crystal, method, "r(Ga-H), leaving ligand, reactant geometry [Å]", total WMBO to the leaving ligand, compliance-based force constant of the bond that breaks [N/m], total Bader charge of the departing ligand in the reactant complex [e], ΔE_elec for dissociation into unrelaxed fragments [kJ mol⁻¹]
gas-phase reaction GaH2(NMe2) → GaH(NMe2) + H, PBE0-D3(BJ), 1.546, 0.94, 233, -0.38, 347
gas-phase reaction GaHEt2 → GaEt2 + H, PBE0-D3(BJ), 1.568, 0.92, 212, -0.42, 337
gas-phase reaction GaH2(OiPr) → GaH(OiPr) + H, PBE0-D3(BJ), 1.550, 0.91, 230, -0.38, 336
the gas-phase reaction GaH2(NEt2) → GaH(NEt2) + H, PBE0-D3(BJ), 1.547, 0.94, 232, -0.39, 346